## La3AgAl3Ge2 (P-62m)
DFT-r2SCAN results
V/N: 23 Å3/atom